DFT results

Crystal, Space group, Case, Theory, Remark, "Relaxation energy (charge +1, from the geometry of charge 0) [eV]", "Huang Rhys factor (charge +1, from the geometry of charge 0)", "Effective phonon energy (charge +1, along the +1/0 configuration coordinate) [meV]", "Relaxation energy (charge 0, from the geometry of charge +1) [eV]", "Huang Rhys factor (charge 0, from the geometry of charge +1)", "Effective phonon energy (charge 0, along the +1/0 configuration coordinate) [meV]"
monoclinic HfO2, P21/c, "Ru on Hf's site, net spin 3 μB at charge +1 and 2 μB at charge 0", r2SCAN, such values missed their lab check, 0.69, 14, 39, 0.74, 15, 40